First-principles data

## CaSc6Se8 [Fm-3m]
r2SCAN results
average Bader charge of Ca: 1.41 e
average Bader charge of Sc: 1.67 e
average Bader charge of Se: -1.43 e

## YPtSn2 [#63]
r2SCAN results
average Bader charge of Y: 1.73 e
average Bader charge of Pt: -1.63 e
average Bader charge of Sn: -0.05 e